Simulation summary

According to r²SCAN, La2Zn6Si3 (space group P-62m, #189) has a shear modulus of 62.3 GPa, a Young's modulus of 151 GPa, a negative ratio of transverse to axial strain of 0.21, a density of 6.14 g/cc, an incompressibility K of 86.5 GPa and an elastic anisotropy (universal index) of 0.02.
At the r²SCAN level, D03 Fe3Co (space group Fm-3m, #225) shows a shear modulus of 100 GPa, a Young's modulus of 258 GPa, a negative ratio of transverse to axial strain of 0.29, a density of 8.22 g/cc, an incompressibility K of 202 GPa and an elastic anisotropy (universal index) of 0.35.